We ran EV93 on Cr2MnPd9 [P4/mmm] and found that its electronic density of states near the Fermi level (within about 0.4 eV) is 1.253 states/eV per atom, its spin polarization near EF is 37.58 % and its max. atomic spin moment ms is 3.994 μB.
We ran HSE12 on a neutral Hf-on-Ti antisite (site 1 of 3) in Ti3Hf2C2N3 [Imm2] (50-atom cell) and found that its electronic density of states near the Fermi level (within about 0.4 eV) is 0.252 states/eV per atom.
We ran hybrid DFT (HSE06) on TaNb6Ru7 [C2/m, #12] and found that its electronic density of states near the Fermi level (within about 0.4 eV) is 0.260 states/eV per atom.
When neutral scandium on the gallium site (Sc_Ga) in Sc2CoGa [Fm-3m, #225] (32-atom simulation cell) is calculated with hybrid DFT (HSE06) (remark: not the ground state), the electronic density of states near the Fermi level (within about 0.4 eV) is 0.407 states/eV per atom, the spin polarization near EF is 1.87 %, the net spin magnetic moment per cell is 7.481 μB and the max. atomic spin moment ms is 1.864 μB.